Computed values

We ran r2SCAN on ZrPd2Zn3 (P6/mmm) and found that its formation energy per atom is -0.53 eV per atom.

When WFe5Al4 (P4/mmm) is calculated with r2SCAN, the bulk modulus is 139 GPa.